| Compound | Case | Theory | Remark | Core-level Cd 3d binding-energy shift (relative to Cd on Ga's site at charge -1) [eV] |
|---|---|---|---|---|
| GaP | Cd substitutional on Ga neighboring a P vacancy defect (CdGa–VP), charge +2, atom: Cd with 3 P at 2.45 Å, part of the defect | PBEsol ΔSCF on r²SCAN geometries | such values missed their lab check, which had only other elements; one k-point can split like atoms by about 0.3 eV | 1.36 |